First-principles data

r2SCAN+U run on rhombohedral TaTi6AlFe6Ca2O24 (R-3) finished: ΔHf = -2.8 eV per atom
PBEsol, with HSE06's band energies run on half-Heusler InLiSi, carriers: holes finished: hole mobility μh along the most favorable axis, calculated with full matrix elements = 1200 cm2/V·s, weighted hole mobility μ(m*_DOS/me)^(3/2) = 330 cm2/V·s, hole transport relaxation time τh = 150 fs, absolute value of the Seebeck coefficient S at p = 10¹⁸ cm⁻³ (p-type, same model) = 350 μV K⁻¹, acoustic-phonon contribution to the hole resistivity, to the nearest 5% = 20 %, m*_DOS,h (HSE06 bands) = 0.41 m_e
r²SCAN run on delafossite CuRhO2 (R-3m), (11-23) surface finished: surface energy γ = 1.6 J/m2
r2SCAN+U+rVV10 run on orthorhombic VOF3 (Cmcm) finished: ρ = 3.18 g/cm3 [measured: VOF3 (phase not stated): density 2.459 g/cm³ (293 K, pycnometry)]